First-principles data

| Crystal | Case | Theory | Calculated smallest direct gap [eV] |
|---|---|---|---|
| molybdenum telluride MoTe2 | atomically thin sheet, bilayer, one layer rotated by 180°, Te directly above Te | HSE | 1.654 |
| PtSe2 | sheet, two layers, turned 180°, Se over a deeper Se | WC | 1.061 |
| tin oxide SnO2 | atomically thin sheet, bilayer, one layer rotated by 180°, O directly above O | HSEsol | 4.354 |
| tin sulfide SnS2 | atomically thin sheet, bilayer, 0° twist, S atop Sn | HSE | 2.427 |
| bismuth sulfide Bi2S3 | atomically thin sheet | HSE06+D3(BJ) | 2.048 |
| CdCl2 | sheet, two layers, turned 180°, Cl over Cl | HSE | 5.229 |
| ordered In0.5Ga0.5Se0.5Te0.5 | atomically thin sheet, bilayer, one layer rotated by 180°, Se directly above Te | PBE0@PBE | 1.415 |
| InGaTe2 | sheet | LDA | 1.239 |
| gallium sulfide GaS | atomically thin sheet, bilayer, 0° twist, S atop Ga | PBE+D4 | 2.145 |
| InS | sheet | PBE+D3(BJ) | 1.943 |
| MoSTe | atomically thin sheet | optB88-vdW | 1.328 |
| indium telluride InTe | atomically thin sheet, bilayer, one layer rotated by 180°, Te directly above Te | PBE+D3(BJ) | 1.277 |
| SnBiSbTe4 | sheet, two layers, turned 180°, Te over Te | HSEsol | 0.957 |
| Sb2Se2Te | sheet, two layers, turned 180°, Se over Se | HSE | 1.130 |
| WSeTe | sheet, two layers, turned 180°, Te over W | HSE | 1.379 |
| BiSbSe2Te | sheet, two layers, parallel, Se over Te | revPBE+D3(BJ) | 0.618 |